DFT results

Within HSE06 ΔSCF on r2SCAN+rVV10 geometries, an O atom (bonded to H and P; donating an H bond to O; O-P 1.55 Å) of intact adsorbed BuPO3H2 on OH-terminated m-HfO2(-111) (terminal OH: 2.3 nm⁻², bridging OH: 2.3 nm⁻²) (areal coverage of 0.76 per square nanometer) (remark: its lab check passed, but had no case like this; at best metastable, as a reacted form is lower) is found to have an O 1s core-electron binding energy (CEBE) from the adsorbate-free substrate's vacuum level on a scale anchored to one measured line of 537.37 eV and an O 1s core-level shift with respect to the substrate line of 2.17 eV.
Within DFT (r2SCAN), an O atom (bonded to 1 In and 2 Ga; 3.96 Å from the defect) at interstitial H (charge -1; as H on metal; nearest metals Zn at 1.6 Å, In at 2.1 Å, Zn at 2.8 Å, In at 3.0 Å and Ga at 3.3 Å) in non-crystalline InGaZnO4 (remark: not checked against measurements; a learned potential made the glass; usually not the lowest form at this charge; without the cell's charged background, about 0.2 eV higher per unit of positive charge; with the core hole its sign may differ) is found to have an initial-state chemical shift of the O 1s binding energy from its mean in the defect-free film of -0.28 eV and an initial-state oxygen 1s core-electron binding energy minus that of the same atom without the defect of -0.04 eV.
H2 adsorbed on a-SiO2 substrate with 4.1 OH per nm² after the Ru(PhEt)(Et-chd) precursor has reacted with a surface O-H group to give bound O-Ru(PhEt)(Et-chd·H) (1.45 nm² supercell, gas pressure 10 Pa) was studied in transition-state theory on rev-vdW-DF2//r2SCAN+rVV10 (remark: not checked against measurements; one patch of a glass that a learned potential made; the precursor's own reaction is doubtful; the slab has a lower form), where its log₁₀ of the equilibrium fractional surface coverage of the undissociated molecule at 250 °C, reactions excluded equals -8.0.
Antisite mixing between the sublattices of dinickel silicide (Ni2Si) in Pnma, #62 (long-range order parameter S = 0.91, with 1 fully ordered and 0 fully disordered, static lattice, directionally averaged) was studied in PBEsol + Kubo-Greenwood (remark: not checked against measurements), where its ρ_res equals 62.1 μΩ cm.
Within ωB97M-V//PBE0-D3(BJ), the gas-phase reaction GeH3(NMe2) → GeH2(NMe2) + H is found to have a bond dissociation enthalpy, ΔH_298 of 329.4 kJ/mol, a free energy change ΔG for the reaction at 298 K, 1 bar of 294 kJ/mol, a free energy change ΔG for the reaction at 500 K, 1 bar of 270 kJ/mol and a free energy change ΔG for the reaction at 700 K, 1 bar of 244 kJ/mol.
gaseous Ir(MeCp)(cod) (name: (1,5-cyclooctadiene)(methylcyclopentadienyl)iridium) was studied in ωB97X-D3(BJ), where its Hirshfeld charge on Ir equals 0.19 e, its total Hirshfeld charge of the CH₃C₅H₄ fragment equals 0.01 e and its Hirshfeld charge on the 1,5-cyclooctadiene ligand equals -0.20 e.
Within r2SCAN ΔSCF, interstitial Ru in 4H-SiC in P63mc (4H polytype, charge -2, atom: C with 4 Si at 1.74 to 2.02 Å and 1 Ru at 2.09 Å, 2.1 Å from the defect) (remark: such values missed their lab check) is found to have a ΔEB(C 1s) relative to the same site in the perfect lattice of -1.06 eV, a C 1s core-level shift with respect to the site-averaged pristine bulk value of -1.04 eV, a C 1s initial-state CLS vs. the equivalent site in defect-free bulk of -0.73 eV and a core-hole screening component of the carbon 1s XPS chemical shift vs. the same crystallographic site in the defect-free crystal of -0.33 eV.
The reaction [C4H10N]H* + RuO4 → [C4H10N]ORuO2(OH)* at a full inhibitor layer of butylamine (bound by BuNH2 → C4H11N*; 1.7 per nm²), less one molecule per cell, on a-Si3N4 with 4.3 NH2/nm² and 4.3 NH/nm² (1.16 nm² periodic slab model) was studied in r2SCAN+rVV10 (remark: not checked against measurements; its edge-sharing tetrahedra may be unusually reactive; one patch of a glass that a learned potential made; the slab has a lower form), where its final-state energy with products adsorbed, relative to reactants at infinite separation equals -2.23 eV.